DFT results

formula	symmetry	case	functional	remark	result
Re₃VS₄Te₄	#160	keeping the Re₃SnS₄Te₄ lattice	HSE	-	density of states within about 0.4 eV of the Fermi level 0.206 states/eV per atom
NaLuTe2	P-6m2	-	TPSS	-	density of states within about 0.4 eV of the Fermi level 0.420 states/eV per atom
In₄SnSb₂Se	#39	-	WC	-	density of states within about 0.4 eV of the Fermi level 0.115 states/eV per atom
Si5C	Fmmm	-	GFN1-xTB (tight binding)	-	density of states within about 0.4 eV of the Fermi level 0.293 states/eV per atom
TaNbAl₆	#38	-	vdW-DF3-opt2	-	density of states within about 0.4 eV of the Fermi level 0.170 states/eV per atom
TiFe₂In	#123	90° spin spiral	GGA-PBEsol	-	density of states within about 0.4 eV of the Fermi level 1.132 states/eV per atom; largest spin moment on one atom 0.479 μB; energy relative to the parallel start 8.633 meV per Fe atom
ZrTiN₂	#12	-	mBEEF	-	density of states within about 0.4 eV of the Fermi level 0.392 states/eV per atom
Zr₂VAl₃	#166	spin-restricted	r²SCAN-L	-	density of states within about 0.4 eV of the Fermi level 0.875 states/eV per atom
LiBi₃O₈	#12	-	DFT-LDA	-	density of states within about 0.4 eV of the Fermi level 0.148 states/eV per atom
Mg₃MoN₃	#63	ε_biax = +1.6% in the (001) plane	GGA-PBEsol	-	density of states within about 0.4 eV of the Fermi level 0.147 states/eV per atom; energy relative to the unstrained cell 5.061 meV/atom; mean in-plane stress, positive in tension 4.330 GPa
Sc₆AlGaO	#131	-	OFR2	-	density of states within about 0.4 eV of the Fermi level 0.988 states/eV per atom
Pt₂PdSe₆	#162	P3̄1m chemical order, 33% hetero-pairs	optB88-vdW	-	density of states within about 0.4 eV of the Fermi level 0.319 states/eV per atom
Al4Zr2C5	R-3m	+1.5% uniaxial strain along [1-100], other dimensions held	DFT-LDA	-	density of states within about 0.4 eV of the Fermi level 0.174 states/eV per atom
Mo2Sn2S7Se	P3m1	at 1 GPa	HSE	doubtful: the average over energy may be far from the value at the Fermi level itself, and can even change the other way	density of states within about 0.4 eV of the Fermi level 0.211 states/eV per atom
Cs₂NiRhS₄	#13	-2% axial strain in the [010] direction	r²SCAN	-	density of states within about 0.4 eV of the Fermi level 0.291 states/eV per atom; spin polarisation near the Fermi level 92.92 %; largest spin moment on one atom 0.957 μB; energy relative to the unstrained cell 2.849 meV/atom; uniaxial stress, positive in tension -1.986 GPa
Hf7Co6	R-3m	on the lattice of Nb7Co6	r²SCAN	-	density of states within about 0.4 eV of the Fermi level 0.787 states/eV per atom